With r²SCAN+rVV10, we obtain for a neutral Co vacancy (next to 8 Co and 4 Mo) in TaMoCo6 (P4/mmm) (32-atom cell) a density of states N(E) averaged over approximately EF ± 0.4 eV of 0.629 states/eV per atom, an electron spin polarization in an energy window around EF of -37.66 %, a net μ_spin per cell of 9.877 μ_B and a max. atomic spin moment ms of 0.871 μ_B.